crystal; system; functional; remark; energy of charge state q minus the mean energy of states q−1 and q+1 (q is never stable when positive) [eV]
InGaZnO4 (amorphous, low density, 5.53 g/cm³); "O vacancy (charge +1; the missing O was bonded to 1 In, 1 Ga and 1 Zn; nearest metals Ga at 1.7 Å, Zn at 1.9 Å, In at 2.3 Å, Ga at 2.8 Å and Ga at 3.3 Å)"; HSE06 hybrid DFT; "not checked against measurements; a learned potential made the glass"; 0.45